Calculated properties

At the PBEsol level, V2Nb2CN [P3m1] shows a cell volume per atom of 12.1 Å^3/atom.

According to PBEsol, TiPdPtGa [F-43m] has a cell volume per atom of 14.8 Å^3/atom.